ligand-transfer intermediate in the gas-phase reaction RuF5 + SiH2I2 → RuF4I + SiH2FI, S = 3/2, reacting bonds limited to Ru-F (old) and Si-F (new) by ωB97M-V//ωB97X-D3(BJ) (remark: not checked against measurements) -> enthalpy at 298 K relative to the separated reactants -119.9 kJ/mol
the product complex of the gas-phase ligand exchange WH3Br2 + SiH4 → WH4Br + SiH3Br, doublet by r2SCAN-D4//ωB97X-D3(BJ) (remark: not checked against measurements; strong spin-orbit coupling is left out) -> enthalpy at 298 K relative to the separated reactants -20.6 kJ/mol
ligand-transfer intermediate in the gas-phase reaction MoH(O)2Br + BH3 → MoH2(O)2 + BH2Br, singlet, whose only reacting bonds are the old Mo-Br and the new Mo-H, off the path by r2SCAN-D4//ωB97X-D3(BJ) (remark: not checked against measurements) -> enthalpy at 298 K relative to the separated reactants -149.0 kJ/mol
the reactant complex of the gas-phase abstraction Ru(EtCp)2 + F → Ru(cyclo[C(CHCH3)CHCHCHCH])(EtCp) + HF, doublet by r2SCAN-D4//ωB97X-D3(BJ) (remark: not checked against measurements) -> enthalpy at 298 K relative to the separated reactants -202.6 kJ/mol
the reactant complex of the gas-phase protolysis Al(CH3O)(CH3)Cl + CH3OH → Al(CH3O)2Cl + CH4, singlet by ωB97M-V//ωB97X-D3(BJ) (remark: not checked against measurements) -> enthalpy at 298 K relative to the separated reactants -96.9 kJ/mol
intermediate of the gas-phase ligand exchange Ni(Me-amd)2 + AlH3 → NiH(Me-amd) + AlH2(Me-amd), singlet, with both the old and the new bonds; Me-amd: N,N'-dimethylacetamidinate by PBE0-D3(BJ)//ωB97X-D3(BJ) (remark: not checked against measurements; spin-contaminated) -> enthalpy at 298 K relative to the separated reactants -221.2 kJ/mol
product complex for the gas-phase protonolysis reaction InF3 + HBr → InBrF2 + HF, S = 0 by PBE0-D3(BJ)//ωB97X-D3(BJ) (remark: not checked against measurements) -> enthalpy at 298 K relative to the separated reactants -141.2 kJ/mol
reactant complex of the gas-phase oxidative addition Ru(cod)(CO)2 + HCl → RuH(cod)Cl(CO)2, singlet; cod: 1,5-cyclooctadiene by PW6B95-D3(BJ)//ωB97X-D3(BJ) (remark: not checked against measurements) -> enthalpy at 298 K relative to the separated reactants -32.3 kJ/mol
reactant complex of the gas-phase reaction Mo(MeCp)(CO)(NO) + Si(OH)(OSiH3)3 → MoH(OSi(OSiH3)3)(MeCp)(CO)(NO), singlet; second reactant: a molecular model of a lone silanol; surface modeled: silica by ωB97M-V//ωB97X-D3(BJ) (remark: not checked against measurements) -> enthalpy at 298 K relative to the separated reactants -170.7 kJ/mol
the reactant complex of the gas-phase reaction Hf(N(CH3)2)3Cp + Si(NH2)4 → Hf(N(CH3)2)2(NH2)Cp + Si(NH2)3(N(CH3)2), singlet; second reactant: a molecular model of an amino group; surface modeled: silicon nitride by PBE0-D3(BJ)//ωB97X-D3(BJ) (remark: not checked against measurements) -> enthalpy at 298 K relative to the separated reactants -29.3 kJ/mol
reactant adduct in the vapor-phase ligand-exchange step Nb(CH3)2Cl3 + Al(CH3)3 → Nb(CH3)3Cl2 + Al(CH3)2Cl, S = 0 by PBE0-D3(BJ)//ωB97X-D3(BJ) (remark: not checked against measurements) -> enthalpy at 298 K relative to the separated reactants -33.0 kJ/mol
the product complex of the gas-phase protolysis Ir(OH)2F4 + H2O → Ir(OH)3F3 + HF, quartet by PBE0-D3(BJ)//ωB97X-D3(BJ) (remark: not checked against measurements; strong spin-orbit coupling is left out) -> enthalpy at 298 K relative to the separated reactants -62.3 kJ/mol
reactant-complex minimum on the gas-phase potential energy surface for the protolysis Ga(CH3)3 + CH3C(O)OH → Ga(CH3C(O)O)(CH3)2 + CH4, S = 0 by r2SCAN-D4//ωB97X-D3(BJ) (remark: not checked against measurements) -> enthalpy at 298 K relative to the separated reactants -62.0 kJ/mol
initial complex formed between TiF4 and SiHCl in the gas phase en route to the insertion product Ti(SiHClF)F3, S = 0 by PBE0-D3(BJ)//ωB97X-D3(BJ) (remark: not checked against measurements) -> enthalpy at 298 K relative to the separated reactants -46.4 kJ/mol
the product complex of the gas-phase protolysis PtF6 + N2H4 → Pt(NH2NH)F5 + HF, triplet by PW6B95-D3(BJ)//ωB97X-D3(BJ) (remark: not checked against measurements; strong spin-orbit coupling is left out) -> enthalpy at 298 K relative to the separated reactants -370.0 kJ/mol
an intermediate of the gas-phase addition Nb((CH3)3CN)(N(CH3)2)3 + BH3 → NbH(BH2NC(CH3)3)(N(CH3)2)3, singlet, with both the old and the new bonds by r2SCAN-D4//ωB97X-D3(BJ) (remark: not checked against measurements) -> enthalpy at 298 K relative to the separated reactants -171.7 kJ/mol